Compound; Symmetry; Functional; Workfunction [eV]
Rh₄FeMn₂Sb(103) surface; I4₁/amd, No. 141; r2SCAN; 4.32
Tl₂Ti₃B₄(0001) surface; R-3m, No. 166; r2SCAN; 4.18